DFT results

Boltzmann equation in r²SCAN+rVV10 gives Ag3AuIn2Ga2Te8 in P-4 a κ_ph anisotropy ratio (max/min, 300 K, r2SCAN-BTE) of 1.18, a 300 K lattice thermal conductivity (LTC) in the lowest-κ direction from r2SCAN Boltzmann transport calculations of 0.50 W/m·K, an average frequency-normalised phonon linewidth at 300 K (Boltzmann transport, r2SCAN) of 5.80 % and an isotropic average of the lattice thermal conductivity tensor at 300 K (Boltzmann transport, r2SCAN meta-GGA) of 0.56 W/m·K.
Boltzmann equation in r²SCAN+rVV10 gives luzonite-type GaIn3As4 in P-43m, #215 a κ_ph anisotropy ratio (max/min, 300 K, r2SCAN-BTE) of 1.00, a 300 K lattice thermal conductivity (LTC) in the lowest-κ direction from r2SCAN Boltzmann transport calculations of 18.07 W/m·K, a mean fractional phonon linewidth ⟨Γ/ω⟩ at T = 300 K from vdW-corrected r²SCAN of 1.0 % and an isotropic average of the lattice thermal conductivity tensor at 300 K (Boltzmann transport, r2SCAN meta-GGA) of 18.07 W/m·K. In experiments on Ga0.25In0.75As (alloy, F-43m), the thermal conductivity is 0.08 W/(cm K) (polycrystal, 300 K).
Boltzmann equation in r²SCAN+rVV10 predicts that Al3InAs4 in I-42m, #121 has a κ_ph anisotropy ratio (max/min, 300 K, r2SCAN-BTE) of 1.35, a 300 K lattice thermal conductivity (LTC) in the lowest-κ direction from r2SCAN Boltzmann transport calculations of 19.15 W/m·K, an average frequency-normalised phonon linewidth at 300 K (Boltzmann transport, r2SCAN) of 0.37 % and an average lattice thermal conductivity at 300 K (r2SCAN+rVV10) of 23.6 W/m·K.
Boltzmann equation in r²SCAN+rVV10 predicts that CuGd2CsS4 in Cmcm, #63 (remark: without scattering by spins) has a κ_ph anisotropy ratio (max/min, 300 K, r2SCAN-BTE) of 1.68, a 300 K lattice thermal conductivity (LTC) in the lowest-κ direction from r2SCAN Boltzmann transport calculations of 2.82 W/m·K and an average lattice thermal conductivity at 300 K (r2SCAN+rVV10) of 3.5 W/m·K.
Boltzmann equation in r²SCAN+rVV10 predicts that In2AgSbTe2 in I-4m2, #119 has a κ_ph anisotropy ratio (max/min, 300 K, r2SCAN-BTE) of 1.61, a 300 K lattice thermal conductivity (LTC) in the lowest-κ direction from r2SCAN Boltzmann transport calculations of 1.55 W/m·K, a mean fractional phonon linewidth ⟨Γ/ω⟩ at T = 300 K from vdW-corrected r²SCAN of 3.6 % and an isotropic average of the lattice thermal conductivity tensor at 300 K (Boltzmann transport, r2SCAN meta-GGA) of 2.19 W/m·K.
Boltzmann equation in r²SCAN gives CrScMgS4 in Imma, #74 (remark: without scattering by spins) a κ_ph anisotropy ratio (max/min, 300 K, r2SCAN-BTE) of 1.07, a 300 K lattice thermal conductivity (LTC) in the lowest-κ direction from r2SCAN Boltzmann transport calculations of 13.09 W/m·K and a r2SCAN direction-averaged lattice thermal conductivity κ_L at 300 K of 13.4 W/m·K.
Boltzmann equation in r²SCAN gives Co3ZnS4 in P-4m2, #115 (remark: without scattering by spins) a κ_ph anisotropy ratio (max/min, 300 K, r2SCAN-BTE) of 1.17, a 300 K lattice thermal conductivity (LTC) in the lowest-κ direction from r2SCAN Boltzmann transport calculations of 35.96 W/m·K and a r2SCAN direction-averaged lattice thermal conductivity κ_L at 300 K of 39.9 W/m·K.
Boltzmann equation in r²SCAN gives LuGdO3 in Pba2, #32 (remark: without scattering by spins) a κ_ph anisotropy ratio (max/min, 300 K, r2SCAN-BTE) of 1.00, a 300 K lattice thermal conductivity (LTC) in the lowest-κ direction from r2SCAN Boltzmann transport calculations of 10.05 W/m·K and a r2SCAN direction-averaged lattice thermal conductivity κ_L at 300 K of 10.1 W/m·K.
Boltzmann equation in r²SCAN+rVV10 predicts that SnAlAuTe4 in P2/m, #10 (remark: without scattering by electrons; metallic, and in good metals electrons carry most of the heat; the lattice part leaves out scattering by electrons, so may be too high) has a κ_ph anisotropy ratio (max/min, 300 K, r2SCAN-BTE) of 3.08, a 300 K lattice thermal conductivity (LTC) in the lowest-κ direction from r2SCAN Boltzmann transport calculations of 0.61 W/m·K and an isotropic average of the lattice thermal conductivity tensor at 300 K (Boltzmann transport, r2SCAN meta-GGA) of 1.07 W/m·K.
Boltzmann equation in r²SCAN predicts that MnCrV2Si in P212121, #19 (remark: without scattering by electrons or spins; metallic, and in good metals electrons carry most of the heat; the lattice part leaves out scattering by electrons, so may be too high) has a κ_ph anisotropy ratio (max/min, 300 K, r2SCAN-BTE) of 1.23, a 300 K lattice thermal conductivity (LTC) in the lowest-κ direction from r2SCAN Boltzmann transport calculations of 4.54 W/m·K and a r2SCAN direction-averaged lattice thermal conductivity κ_L at 300 K of 5.1 W/m·K.
Boltzmann equation in r²SCAN gives IrThSb in Pnma, #62 (remark: without scattering by electrons; metallic, and in good metals electrons carry most of the heat; the lattice part leaves out scattering by electrons, so may be too high) a κ_ph anisotropy ratio (max/min, 300 K, r2SCAN-BTE) of 1.56, a 300 K lattice thermal conductivity (LTC) in the lowest-κ direction from r2SCAN Boltzmann transport calculations of 1.21 W/m·K and an isotropic average of the lattice thermal conductivity tensor at 300 K (Boltzmann transport, r2SCAN meta-GGA) of 1.53 W/m·K.
Boltzmann equation in r²SCAN predicts that Al4GeSiAs4 in Pmn21, #31 has a κ_ph anisotropy ratio (max/min, 300 K, r2SCAN-BTE) of 1.42, a 300 K lattice thermal conductivity (LTC) in the lowest-κ direction from r2SCAN Boltzmann transport calculations of 54.01 W/m·K, an average frequency-normalised phonon linewidth at 300 K (Boltzmann transport, r2SCAN) of 0.25 % and a r2SCAN direction-averaged lattice thermal conductivity κ_L at 300 K of 65.8 W/m·K.
Boltzmann equation in r²SCAN predicts that V2CoSe4 in C2/m, #12 (remark: without scattering by spins) has a κ_ph anisotropy ratio (max/min, 300 K, r2SCAN-BTE) of 1.58, a 300 K lattice thermal conductivity (LTC) in the lowest-κ direction from r2SCAN Boltzmann transport calculations of 2.70 W/m·K and a r2SCAN direction-averaged lattice thermal conductivity κ_L at 300 K of 3.6 W/m·K.
Boltzmann equation in r²SCAN gives Zn3Se2S in Cc a κ_ph anisotropy ratio (max/min, 300 K, r2SCAN-BTE) of 1.14, a 300 K lattice thermal conductivity (LTC) in the lowest-κ direction from r2SCAN Boltzmann transport calculations of 13.69 W/m·K, an average frequency-normalised phonon linewidth at 300 K (Boltzmann transport, r2SCAN) of 1.22 % and a r2SCAN direction-averaged lattice thermal conductivity κ_L at 300 K of 14.6 W/m·K.
Boltzmann equation in r²SCAN gives Al7GaN8 in Cm, #8 a κ_ph anisotropy ratio (max/min, 300 K, r2SCAN-BTE) of 1.18, a 300 K lattice thermal conductivity (LTC) in the lowest-κ direction from r2SCAN Boltzmann transport calculations of 124.82 W/m·K, an average frequency-normalised phonon linewidth at 300 K (Boltzmann transport, r2SCAN) of 0.20 %, an isotropic average of the lattice thermal conductivity tensor at 300 K (Boltzmann transport, r2SCAN meta-GGA) of 139.12 W/m·K and an isotropically averaged lattice contribution to the thermal conductivity for a crystallite size of 20 nm at 300 K (DFT, r2SCAN) of 16.1 W/m·K.
Boltzmann equation in r²SCAN predicts that Pt3Rb4S5 in Fmmm, #69 has a κ_ph anisotropy ratio (max/min, 300 K, r2SCAN-BTE) of 2.97, a 300 K lattice thermal conductivity (LTC) in the lowest-κ direction from r2SCAN Boltzmann transport calculations of 0.54 W/m·K, a mean phonon Γ/ω (r2SCAN, 300 K) of 2.9 % and an isotropic average of the lattice thermal conductivity tensor at 300 K (Boltzmann transport, r2SCAN meta-GGA) of 1.03 W/m·K.
Boltzmann equation in r²SCAN predicts that B2AsP in P-42c, #112 has a κ_ph anisotropy ratio (max/min, 300 K, r2SCAN-BTE) of 1.04, a 300 K lattice thermal conductivity (LTC) in the lowest-κ direction from r2SCAN Boltzmann transport calculations of 264.13 W/m·K, an average frequency-normalised phonon linewidth at 300 K (Boltzmann transport, r2SCAN) of 0.12 % and a r2SCAN direction-averaged lattice thermal conductivity κ_L at 300 K of 271.0 W/m·K.
Boltzmann equation in r²SCAN predicts that Al4Gd4O11 in Pm, #6 (remark: without scattering by spins) has a κ_ph anisotropy ratio (max/min, 300 K, r2SCAN-BTE) of 1.23, a 300 K lattice thermal conductivity (LTC) in the lowest-κ direction from r2SCAN Boltzmann transport calculations of 6.58 W/m·K and a r2SCAN direction-averaged lattice thermal conductivity κ_L at 300 K of 7.22 W/m·K.